Calculations on MnGe(SO4)3 (R3c, no. 161) with r2SCAN+U yield a quadrupole coupling size (Ge) of 5.23 MHz, a highest NQR line (Ge) of 0.871 MHz, a field gradient Vzz (S) of -4.38 ×10²¹ V/m², a field gradient's asymmetry (S) of 0.31, a quadrupole coupling size (S) of 7.35 MHz and a highest NQR line (S) of 3.73 MHz.